Calculated properties

r2SCAN on r2SCAN+rVV10 geometries predicts that the reaction Si-CH3 + CH3OH → Si-OCH3 + CH4 of one molecule with one Si-CH3 bond in hydrogenated amorphous silicon-carbon alloy (a-SiC:H) with 42 at.% H (model composition Si40C44H60) (attack at Si in 4-fold C coordination, breaking a typical 1.86 Å bond to C, which has 3 H and 1 Si nearest neighbors and bond angles of 107°, 113° and 114° with that bond) (remark: the same calculation in r2SCAN+rVV10 missed its lab check on reaction energies; the glass is a bond-switching model) has a ΔE_rxn (vs. free molecule + empty glass, by-product removed to the gas phase, negative = favourable) of -1.21 eV.

r2SCAN+rVV10 gives the etch step *TaF2 + *F → TaF3(g) (the Ta is an adatom, and takes F from the terrace) on Ta(110) with 3.3 F per nm² on its terrace (1.23 nm² cell) (remark: not checked against measurements) a ΔE_rxn (to adsorbed products) of 1.00 eV and a reaction energy, final state the adsorbed product in its most stable form found of 0.79 eV.